{"formula": "Fe5HfTa4", "sg": "P4/mmm", "xc": "r²SCAN", "ε2^inter(0.5 eV)": 38, "ε2^inter(0.75 eV)": 20, "ε2^inter(1 eV)": 21, "ε2^inter(1.25 eV)": 24, "ε2^inter(1.5 eV)": 25, "ε2^inter(2 eV)": 25}
{"formula": "Ag2F6Y", "sg": "Immm", "xc": "r²SCAN", "ε2^inter(3 eV)": 1.0, "ε2^inter(5 eV)": 0.25}
{"formula": "AlMg3Y4", "sg": "R-3m", "xc": "r²SCAN", "ε2^inter(3 eV)": 12, "ε2^inter(5 eV)": 5.2}
{"formula": "InNbTa", "sg": "I4mm", "xc": "r²SCAN", "ε2^inter(0.5 eV)": 36, "ε2^inter(0.75 eV)": 28, "ε2^inter(1 eV)": 28, "ε2^inter(1.25 eV)": 24, "ε2^inter(1.5 eV)": 22, "ε2^inter(2 eV)": 19}